Computed values

| Compound | Symmetry | Method | States at the Fermi level [per eV per atom] |
|---|---|---|---|
| Co$_6$YSi$_6$ | P6/mmm | r²SCAN | 0.28 |
| Ga$_2$CuCa$_2$ | C2/m | r²SCAN | 0.49 |
| Zn$_{12}$Au$_6$Mn | R$\bar{3}$ | r²SCAN | 0.26 |
| SnY$_5$Se$_4$ | I4/m | r2SCAN+rVV10 | 0.39 |
| Ti$_3$RhSr$_4$O$_{12}$ | C2/m | r²SCAN | 0.27 |
| BiAuPd$_4$ | C2/m | r²SCAN | 0.41 |
| Mg2Fe3Ge | P63/mmc | r²SCAN | 0.49 |
| Cr2P3O10 | P21/m | r2SCAN+U | 0.18 |